According to r2SCAN+rVV10+SOC, Au₂Te₂Y₇ (space group Imm2) has a density of states within about 0.4 eV of the Fermi level of 0.834 states/eV per atom. At the r2SCAN meta-GGA level, CdPb₂S₅Sn₂ (11-20) (space group R-3m) (8.1 Å film) shows a surface energy of 0.2 J/m². At the r2SCAN meta-GGA level, Cu3AgHf2P4 (space group Cm) shows a calculated band gap of 0.0 eV. At the r2SCAN meta-GGA level, CaCuMg (100) (space group Pbcm) (5.7 Å film) shows a density of states within about 0.2 eV of the Fermi level of 0.619 states/eV per atom.